{"formula": "α-cristobalite SiO₂(101) surface with 4.9 single silanol groups per nm²", "case": "band of the bend of OH bonded to Si (2 modes per cell) at the reacting site after the step Hf-O-H* + GaMe3 → Hf-O-GaMe2* + CH4 (earlier: HfCl4 binds at O-H and loses Cl as HCl, then H2O replaces the grafted group's Cl with OH, releasing HCl (three times)), A_cell = 1.6 nm²", "xc": "r2SCAN+rVV10", "remark": "the product may have lower forms", "proportion of the band due to the named motion [%]": 56}